Within r²SCAN+rVV10, Rb3SmSb2 in Ia-3 is found to have an average volume per atom of 43 Å³ per atom.